Simulation summary

With RPBE, we obtain for Sb substituting for Si at the coincidence interface of tetragonal MoSi2(110) with TiN(001) (one solute atom per 1.06 nm², matched at 6:12 surface cells, rotated by 1.7°, TiN strained by 2.7% and -3.8%) (remark: not checked against measurements; an idealized interface, with no sites tried inside the TiN) a minimum segregation energy over all sites, relative to a substitutional site in bulk MoSi2 (negative if bound) of -1.02 eV. Calculations on Co on Si at the coincident-site interface of tetragonal MoSi2 (110) and β Si3N4 (0001) (0.53 nm² of interface per solute atom, surface cell ratio 3:1, relative rotation 29.9°, residual Si3N4 strain 3.1% / 2.8%) with DFT-r2SCAN (remark: not checked against measurements; an idealized interface, with no sites tried inside the Si3N4) yield a minimum segregation energy over all sites, relative to a substitutional site in bulk MoSi2 (negative if bound) of -1.08 eV. With r2SCAN+rVV10, we obtain for substitutional S on a Si site at the tetragonal MoSi2(110)/bilayer-graphene coincidence interface (solute replacing Si at its most open site, area per solute 0.71 nm², 4:13 surface unit-cell matching, misorientation 13.9°, graphene ε = 2.1% / 1.8%) (remark: not checked against measurements; an idealized interface, with no sites tried inside the graphene; the solute relaxes over 1 Å off that site) a segregation energy relative to a substitutional site in bulk MoSi2 (negative = favorable segregation) of -1.85 eV. With DFT-r2SCAN, we obtain for W on Mo sites at the (211) twin boundary in C11b MoSi2 (replacing the least crowded molybdenum atom, one solute atom for every 0.85 nm²) (remark: not checked against measurements) a segregation energy relative to a substitutional site in bulk MoSi2 (negative = favorable segregation) of 0.01 eV. Calculations on substitutional Al on Si sites at the MoSi2(110)/TaN(0001) interface (tetragonal MoSi2, Ta-terminated WC-type TaN) (0.71 nm² of interface per solute atom, surface cell ratio 4:9, relative rotation 0.1°, residual TaN strain 2.8% / 2.5%) with DFT-PBEsol (remark: not checked against measurements; an idealized interface, with no sites tried inside the TaN) yield a minimum segregation energy over all sites, relative to a substitutional site in bulk MoSi2 (negative if bound) of -0.25 eV. Calculations on the P-for-Mo substitution at the coincidence interface of Ti(0001) on tetragonal MoSi2(110) (interfacial solute density of one atom per 0.71 nm², 4:9 surface cells in coincidence at 0.1°, titanium layer strained by 2.8% and 2.5%) with RPBE (remark: not checked against measurements; an idealized interface, with no sites tried inside the Ti) yield a minimum segregation energy over all sites, relative to a substitutional site in bulk MoSi2 (negative if bound) of -4.49 eV. Calculations on Cu substituting for Si at the coincidence interface of tetragonal MoSi2(110) with Si-terminated 3C-SiC(111) (one solute atom per 0.71 nm², matched at 4:9 surface cells, rotated by 0.1°, SiC strained by -2% and -2.3%) with RPBE (remark: not checked against measurements; an idealized interface, with no sites tried inside the SiC) yield a minimum segregation energy over all sites, relative to a substitutional site in bulk MoSi2 (negative if bound) of -0.18 eV.